When SnIn2Cl2Br2 [C2/m] is calculated with r²SCAN+rVV10, the bulk modulus is 20 GPa. We ran r²SCAN+D3(BJ) on Y2Cl2IBr3 [P1] (remark: doubtful) and found that its hole conductivity effective mass (directional harmonic mean) is 1.855 m_e. We ran AM05 on Ga3AlAsSbP2 [Pmm2] and found that its E_mix (ref. Ga3AlAsSb3 and Ga3AlAsP3, both Pmm2) is 27.85 meV per atom. When CdBi3N [Pm-3m] is calculated with AM05, the frequency of the lowest Γ-point optical mode (negative values denote imaginary frequencies) is -120.5 cm^-1.